Computed values

Zr2Ti3RuN6 [C2/m], (010) surface, 13.8 Å film | DFT-r2SCAN | surface energy σ 2.5 J m-2
Cu3SbTe4 [I-42m], (100) surface, 15.1 Å film | PET-OMat-S (machine-learned potential) | surface energy σ 0.4 J m-2